| Crystal | Space group | Case | Functional | Remark | Result |
|---|---|---|---|---|---|
| ZrMo$_3$Te$_8$ | Pm, no. 6 | -1.2% axial strain in the [001] direction | vdW-DF-C09 | - | DOS within ~0.4 eV of E$_F$ 0.525 states/eV per atom |
| NbSeTe | P3m1, no. 156 | (0001) plane strained biaxially by +2.25%, remaining dimensions unchanged | optB86b-vdW | doubtful | DOS within ~0.4 eV of E$_F$ 0.764 states/eV per atom |
| monoclinic Pd2TeSeS2 | #4 | P = 6 GPa | rVV10 | - | DOS within ~0.4 eV of E$_F$ 0.551 states/eV per atom |
| ZrTe$_2$ (zirconium ditelluride) | Cmc2$_1$, no. 36 | - | PBE+D3(BJ) | - | DOS within ~0.4 eV of E$_F$ 0.337 states/eV per atom; total energy with respect to the Cmce structure -7.68 meV/atom |